Calculated properties

[DFT-r2SCAN] amorphous InGaZnO4 (cooled at 3 K/ps), O atom (bonded to 1 In, 1 Ga and 1 Zn; 2.75 Å from the defect) at an O vacancy holding two H (charge 0; as two H on metals; the missing O was bonded to 2 In, 1 Ga and 1 Zn; nearest metals Ga at 1.7 Å, Zn at 2.0 Å, In at 2.2 Å, In at 2.6 Å and Zn at 3.3 Å) (remark: not checked against measurements; a learned potential made the glass; with the core hole its sign may differ): initial-state ΔBE(O 1s) vs. the O mean in the defect-free film = 0.01 eV, initial-state O 1s core-level shift (CLS) from the same atom's binding energy in the pristine structure = 0.23 eV
[DFT-r2SCAN] alpha-quartz SiO2, complex of B replacing Si and As replacing Si, in its lowest form at each charge (remark: not checked against measurements): Ω_rel for q = +1 with EF at the valence-band maximum = -18.0 Å³, trace of the relaxation volume tensor for q = +1, EF at the CBM = -3.1 Å³